Computed values

a fit to the RPA's screening (on r2SCAN's bands) run on Cu2MgGeSe4 (Pmn21) finished: inverse range of the screening = 1.19 Å⁻¹